We ran r2SCAN meta-GGA on a vacancy of Ge next to interstitial O in diamond-cubic Ge (Fd-3m) (net spin 1 μB at charge -1 and 0 μB at charge -2) (remark: this method missed its lab check) and found that its double acceptor level (-/2-) above Ev is 0.42 eV and its double acceptor level (-/2-) below Ec is 0.02 eV.
When Ge:Se (Fd-3m, 3.12 at.% substitutional, N_Se = 1.4×10²¹ cm⁻³) (periodic charge-neutral doping, pristine r2SCAN lattice constants, SOC not included, using the L-valley conduction band edge) is calculated with TASK on r2SCAN geometries (remark: not checked against measurements; its carriers are neither clearly free nor bound; the conduction band edge is ill-defined), the change in energy on doping of the lowest level arising from the conduction band edge splitting is -0.839 eV, the spectral weight of the lowest level of the split conduction band edge is 21 %, the change in energy on doping of the second-lowest level arising from the conduction band edge splitting is -0.061 eV and the spectral weight of the second-lowest level of the split conduction band edge is 74 %.
When lutetium-doped HfO₂ in the polar Pca2_1 phase, Lu on 6.25% of cation sites with compensating V_O on 1.56% of O sites ((111) film, -2% biaxial strain, Hf₃₀Lu₂O₆₃ SQS cell, single domain, axis 1 = long axis, axis 3 ∥ P (fluorite reference)) is calculated with r2SCAN meta-GGA (remark: not checked against measurements), the second-order elastic constant C44 is 93 GPa, the second-order elastic constant C55 is 92 GPa and the second-order elastic constant C66 is 131 GPa.
We ran PBEsol (partly with r2SCAN force constants) + T-matrix and Boltzmann transport on Nb_In in ZnInGaO₄ (IGZO) (R3m) (ordered model, q = +2, n_def = 1×10²⁰ cm⁻³, without phonon-carrier scattering) (remark: the same calculation in r2SCAN missed its lab check on dopants that give free carriers; the defect's scattering is probably a little low; the change in the bonds probably reaches beyond the atoms calculated; the real, disordered material conducts heat much less well) and found that its lattice thermal conductivity along the c axis at room temperature is 14.1 W/mK.
When N on O's site next to N on O's site in MgO (Fm-3m) (in its lowest form at each charge) is calculated with r2SCAN meta-GGA (remark: the supercell may bias an open shell's anisotropy; not checked against measurements), the lowest (most negative or least positive) strain derivative of the formation energy among defect orientations, (001) biaxial tension, charge state +2, Fermi level at the valence band maximum is -260 meV/%, the upper bound over defect orientations of the formation energy change per unit tensile biaxial strain in the (001) plane, charge +2, Fermi level at VBM is -188 meV/%, the dE_f/dε for uniaxial stress ∥ [110] (ε > 0 in tension, q = +2, EF = E_VBM, min. over orientations) is -230 meV/% and the strain coefficient of the formation energy (tension positive) for uniaxial loading along [110] with free lateral relaxation, most positive over orientations, charge +2, Fermi level at EV is -16 meV/%.
We ran r2SCAN+rVV10 on a suspended 6-cation-layer-thick TiO₂ membrane cut parallel to the (101) plane of anatase (I41/amd) (2×1, bare, 1 Sr for Ti and 1 O vacancy per cell (39 Å²), dopants in the cation layer just beneath the outermost one) (remark: not checked against measurements; the k-mesh can miss a band edge) and found that its ionisation energy at the face closer to the dopants is 7.98 eV, its IP (far surface) is 7.71 eV, its E_vac − E_CBM at the surface near the dopants is 5.30 eV, its electron affinity of the far surface is 5.02 eV and its calculated VBM–CBM gap (counting any surface states) is 2.68 eV.
When the reaction B-N + HBr → B-Br + H-N of one molecule with one B-N bond in amorphous Si₂₈B₂₄N₅₄C₈H₁₀ cell representing SiBCN with 8 at.% H (at one representative 1.43 Å bond, attacked B coordinated to 2 N and 1 C, leaving N coordinated to 2 B and 1 Si at 107° and 120° to that bond) is calculated with rev-vdW-DF2 on r2SCAN+rVV10 geometries (remark: the same calculation in r2SCAN+rVV10 missed its lab check on reaction energies; the glass is a bond-switching model; other bonds change too; this glass's gap and easiest reactions may be those of defects; the attacked bond doesn't fully break), the ΔrE relative to the infinitely separated molecule and glass, negative if exoergic is 0.91 eV.
When a bilayer of H-WSTe (Te-W-S from the bottom) on H-WSTe (S-W-Te from the bottom) midway between AbA BcB and AbA CaC stacking (stacking notation starts at the bottom, capitals mark anions) is calculated with rev-vdW-DF2 (remark: not checked against measurements; sensitive to the choice of valence shells), the stacking energy relative to AbA BcB is 14.90 meV per unit cell and the vdW gap d_vdW (atomic plane to atomic plane) is 3.716 angstrom.
We ran r2SCAN+rVV10 on rescaled rev-vdW-DF2 geometries on inward diffusion of H at the Pd(111) surface (the most weakly bound atom of an adsorbed layer of 15.1 H atoms/nm² (9 per cell), with the others left on the surface, from its most stable site on the surface to that up to 2.15 Å deep) (remark: not checked against measurements) and found that its overall activation barrier Ea (not ZPE-corrected) is 0.50 eV.
When the reaction O-SiH2(NHtBu)* + HCOOH → O-SiH2(O2CH)* + tBuNH2 (co-reactant's ligand exchange; following O-H* + SiH2(NHtBu)2 → O-SiH2(NHtBu)* + tBuNH2; the grafted Si is bonded to one O of the surface) on α-cristobalite SiO₂(101) at a hydroxyl coverage of 4.9 nm⁻² (one OH per silanol Si) (cell area 1.63 nm²) is calculated with HSE06-D3(BJ)//r2SCAN+rVV10 with a ωB97M-V cluster correction (remark: not checked against measurements), the reactant Ead (negative for exothermic adsorption) is -0.73 eV and the net energy change from isolated reactants to isolated products is 0.00 eV.
When the second saddle point along the aqueous acid-hydrolysis pathway for Si-O bond scission in Si(OSiH₃)F₂-OSiH₃ by H₃O⁺ (SiO₂ cluster model) (no further explicit waters, etchant at 1 mol/L, associative path; at this point: Si-O breaks and H transfer) is calculated with ωB97M-V/SMD//B3LYP-D4, the Wiberg index of the scissile Si–O bond to the leaving group is 0.13, the IAO atomic charge at the Si centre is 2.10 e and the IAO charge q(O) of the leaving atom is -0.87 e.
We ran HSE06 hybrid DFT on the (Be_C + Al_C) complex in C (carbon) (Fd3̄m) (lowest-energy configuration for each charge state) and found that its donor level (+/0) above Ev is 0.54 eV, its pressure coefficient of the (+1/0) transition level relative to the valence band maximum is 1 meV/GPa and its pressure derivative of the (+1/0) level depth below the conduction-band minimum is 4 meV/GPa.